Calculated properties

crystal  symmetry  case  method  remark  result
molybdenum (Mo)  No. 229  free-standing 1.71 nm diameter [110] nanowire, longitudinal transport at 300 K, 65 atoms per period  RPBE on rescaled r2SCAN geometries  not checked against measurements; the k-mesh may miscount a channel  G_ball 14.0 G₀; area-specific ballistic conductance G_bal/A 0.467 ×10¹⁵ S/m²; ballistic conductance per unit area relative to bulk 0.400; σ/σ_bulk (same constant τ) 0.128
vitreous Al3O3N  -  reaction Al-N + H2O → Al-OH + H-N of one molecule with one Al-N bond, one site selected for low TS energy, d(Al–N) = 1.87 Å, attacked Al with 3 O and 1 N neighbors, leaving N with 4 Al, ∠Al–N–Al = 87°, 116°, 129° from the attacked bond  r2SCAN+rVV10  a learned potential made the glass; other bonds change too  ZPVE contribution to the reactant-complex energy (w.r.t. the infinitely separated molecule and glass) 0.12 eV
amorphous InGaO_x (In/Ga = 2/1)  -  In atom (bonded to 5 O; 3.91 Å from the defect) at an O vacancy holding one H (charge +1; as H on metal; the missing O was bonded to 1 In and 2 Ga; nearest metals Ga at 2.1 Å, Ga at 2.5 Å, In at 3.1 Å, Ga at 3.2 Å and Ga at 3.6 Å)  HSE06 on r2SCAN geometries  such values missed their lab check, which had only other elements; a learned potential made the glass  ¹¹⁵In nuclear quadrupole coupling constant (C_Q) 226 MHz
dissociative attachment process e + YHCl2 → H⁻ + YCl2 in the gas phase  -  -  CCSD(T)//ωB97X-D3(BJ)  not checked against measurements  thermodynamic threshold energy at 0 K 2.30 eV
Σ3 (111)[1-10] symmetric tilt grain boundary in CsCl-type NiAl  -  -  r2SCAN + Landauer transport  this method missed its lab check on pure metals' clean boundaries  specific resistance (resistance × area) 0.700 fΩ m²; mean probability of electron backscattering at the interface 43.1 %; ballistic Landauer conductance per unit area 0.6146 ×10¹⁵ S/m²
4H-carborundum  No. 186  Si-site Cu, 4H crystal, h site of the Si sublattice, uncharged defects, spin 2S = 3, n_def = 1×10²⁰ cm⁻³, mean over all directions  PBEsol (partly with r2SCAN force constants) + T-matrix and Boltzmann transport  the same calculation in r2SCAN missed its lab check; leaves out scattering by the defect's spin or reorientation; from a small supercell, whose images affect the defect strongly  thermal conductivity (lattice part, 200 K) 320 W/(m K); thermal conductivity (lattice part, 400 K) 135 W/(m K); thermal conductivity (lattice part, 600 K) 91.4 W/(m K)
amorphous SiO2 with 4.1 OH/nm²  -  reaction O-H* + Ru(cymene)(chd) → O-Ru(cymene)(chd·H)* (Ru(cymene)(chd) = (1,3-cyclohexadiene)(p-cymene)ruthenium) at a full inhibitor layer of bis(dimethylamino)dimethylsilane (bound by SiMe2(NMe2)2 + H* → SiC4H12N* + C2H7N; 2.1 per nm²), supercell area 1.45 nm², p_gas = 10 Pa  transition-state theory on optB88-vdW//r2SCAN+rVV10  not checked against measurements; an unconfirmed saddle; one patch of a glass that a learned potential made; the product can fall back, so it assumes a further step that takes 1 s; the slab has a lower form; with estimated vibrations  base-10 logarithm of the per-site net rate in s⁻¹ at 150 °C, assuming no competing reactions -21.9; base-10 logarithm of the per-site net rate in s⁻¹ at 250 °C, assuming no competing reactions -20.8; base-10 logarithm of the per-site net rate in s⁻¹ at 350 °C, assuming no competing reactions -20.1
amorphous In-Ga-Zn oxide (In:Ga:Zn = 5:1:3)  -  O atom (bonded to 2 In, 1 Ga and 1 Zn; 3.90 Å from the defect) at an O vacancy holding one H (charge -1; as H on metal; the missing O was bonded to 3 In and 1 Zn; nearest metals In at 1.7 Å, Zn at 2.1 Å, In at 2.5 Å, In at 2.6 Å and In at 3.4 Å)  HSE06 on r2SCAN geometries  such values missed their lab check; a learned potential made the glass; it may ionize in a larger cell; metals trap two of the electrons, and in HSE06 such forms are almost never as stable as charge +1  ¹⁷O quadrupolar coupling constant C_Q -3.18 MHz